Calculated properties

- ordered Cd0.75Hg0.25S (Pmn21), (110) surface plane, 10.8 Å slab: r²SCAN VBM depth below vacuum 6.11 eV